DFT results

[r2SCAN+U] Tl2FeRhO6 (R3, #146): enthalpy of formation = -1.08 eV/atom
[r2SCAN+U+rVV10] InV2Cl6 (P-31m): enthalpy of formation = -1.42 eV/atom
[r2SCAN] Co3ZnB2 (C2/m): enthalpy of formation = -0.17 eV/atom
[r2SCAN+rVV10] Fr2Te2Se3 (C2/m, #12): enthalpy of formation = -0.67 eV/atom
[r2SCAN] Cs3GdF6 (I4/m): enthalpy of formation = -3.51 eV/atom
[r2SCAN+rVV10] RbLiAgBr3 (P21/m, #11): enthalpy of formation = -1.36 eV/atom
[r2SCAN] Gd (R-3m): enthalpy of formation = 0.02 eV/atom
[r2SCAN] Ba2Zn4Sn3Bi (P-4m2, #115): enthalpy of formation = -0.46 eV/atom